1. monoclinic ZrO2 in P21/c, point defect Er(Zr): DD-RSH-CAM (remark: this charge state isn't settled) distance between Er and its nearest neighbor O in the +3 charge state 2.12 Å, distance of the Er atom from the lattice site, charge +3 0.51 Å, distance between Er and its nearest neighbor O in the +2 charge state 2.18 Å, distance of the Er atom from the lattice site, charge +2 0.17 Å, distance between Er and its nearest neighbor O in the +1 charge state 2.18 Å, distance of the Er atom from the lattice site, charge +1 0.21 Å
2. rutile TiO2 in P42/mnm, point defect Er(Ti): DD-RSH-CAM distance between Er and its nearest neighbor O in the +1 charge state 2.13 Å, distance of the Er atom from the lattice site, charge +1 0.41 Å, distance between Er and its nearest neighbor O in the -1 charge state 2.17 Å, distance of the Er atom from the lattice site, charge -1 0.05 Å
3. sinoite (Si2ON2), point defect Er(Si): DFT-r2SCAN (remark: this charge state isn't settled) distance between Er and its nearest neighbor O in the +3 charge state 2.06 Å, distance of the Er atom from the lattice site, charge +3 2.47 Å, distance between Er and its nearest neighbor O in the 0 charge state 2.02 Å, distance of the Er atom from the lattice site, charge 0 0.77 Å, distance between Er and its nearest neighbor O in the -1 charge state 2.03 Å, distance of the Er atom from the lattice site, charge -1 0.35 Å